DFT results

Sr2AsH (space group P21/c) | r²SCAN+SOC | valence spin splitting: 0.00 meV | valence spin splitting coefficient α: 0.00 eV Å | conduction spin splitting: 0.00 meV | conduction spin splitting coefficient α: 0.00 eV Å
Mg2Rh3Ga2 (space group C2/m) | r²SCAN | absorption of a small sphere in water (400 to 700 nm): 21 μm²/μm³ | absorption of a small sphere in water (700 to 1350 nm): 6.4 μm²/μm³
KTl2VF6 (space group P21/c, monoclinic) | r²SCAN+U shifted to the HSE06 gap | refractive index at long wavelengths: 1.66 | electronic permittivity: 2.74 | refractive index at 589 nm: 1.68 | birefringence at long wavelengths: 0.015 | birefringence at 589 nm: 0.016 | Abbe number: 46
Li3CrPu2S6 (space group C2/m, monoclinic) | r²SCAN | nearest neighbours (Cr–S): 2.48 Å | nearest neighbours (Li–S): 2.52 Å | nearest neighbours (Pu–S): 2.77 Å
potassium lead hexanitrocuprate(II) (K2PbCu(NO2)6) (space group Fmmm, orthorhombic) | r²SCAN+U | field gradient Vzz (Cu): -15.6 ×10²¹ V/m² | field gradient's asymmetry (Cu): 0.15 | quadrupole coupling size (Cu): 82.9 MHz | highest NQR line (Cu): 41.6 MHz
Ta4OTe9I4 (space group C2/c, monoclinic) | r²SCAN+rVV10 shifted to the HSE06 gap | refractive index at 589 nm (at 9° from a): 3.42 | refractive index at 589 nm (nearly perpendicular to the ab plane): 4.13 | refractive index at 589 nm (along b): 4.24
Hf6InAl (space group P4/mmm, tetragonal) | r²SCAN | quadrupole coupling size (Al): 0.906 MHz | highest NQR line (Al): 0.272 MHz
Hf2TiRu3 (space group P4/mmm, tetragonal) | r²SCAN (remark: metallic, and in good metals electrons carry most of the heat) | bulk over shear modulus: 1.98 | longitudinal sound speed: 5.42 km/s | transverse sound speed: 2.98 km/s | mean sound speed: 3.32 km/s | Debye temperature: 391 K | minimum lattice thermal conductivity: 0.99 W/(m K)
MnPd9Sb2 (space group P4/mmm, tetragonal) | r²SCAN | sizes of spin moments (with spin-orbit coupling, Mn): 4.27 μB
Nb2VO6 (space group P42/mnm, tetragonal) | r²SCAN+U | mean Bader basin volume (Nb): 9.1 Å³ | mean Bader basin volume (V): 9.3 Å³ | mean Bader basin volume (O): 12.8 Å³
RaPbCl4 (space group P4/mmm) | r²SCAN+rVV10 | distance to the next valence band: 0.42 eV
HgIn2Te2 (space group P21/m, monoclinic) | r²SCAN+rVV10 | plasma frequency: 4.28 eV | rms Fermi velocity: 7.86 ×10⁵ m/s | resistivity times mean free path: 22.3 ×10⁻¹⁶ Ω m² | lowest plasma frequency: 3.96 eV | highest plasma frequency: 4.72 eV | resistivity times mean free path along best axis: 18.8 ×10⁻¹⁶ Ω m²